First-principles data

r2SCAN meta-GGA gives an O atom (bonded to 2 In, 1 Ga and 1 Zn at 1.81 to 2.41 Å) in low-density a-InGaZnO4 model with ρ = 4.75 g·cm⁻³ (defect-free quenched configuration #8) (remark: such values missed their lab check; a learned potential made the glass) a ¹⁷O quadrupolar coupling constant C_Q of -3.38 MHz and an electric-field-gradient (EFG) asymmetry η of 0.63.